Compound	Case	Theory	Remark	E$_{a}$ from the adsorbed reactant [eV]
reaction Ru(EtCp)(dmpd)* → Ru(CH3C(CH)CHC(CH2)CH3)(EtCp)* + H* on Ru(0001) precovered with 0.6 dmpd per nm²	1.59 nm² cell, dmpd: 2,4-dimethylpentadienyl	rev-vdW-DF2	this method missed its lab check on clean surfaces' barriers	0.45
cyclo[C(CH$_{2}$CH$_{3}$)CH$_{2}$CH$_{2}$CH$_{2}$CHCH]* → cyclo[C(CH$_{2}$CH$_{3}$)CH$_{2}$CH$_{2}$CHCHCH]* + H* on Mo(321)	-	r²SCAN+rVV10//rev-vdW-DF2	the same calculation in rev-vdW-DF2 missed its lab check	0.61